Computed values

DFT-HSE06 predicts that Ge2Sn3SiN8 (Cm, no. 8) (remark: doubtful: it includes the strain energy of another functional's geometry) has a mixing energy relative to GeSi2N4 and GeSn2N4 in the R3m structure of 62.26 meV atom⁻¹.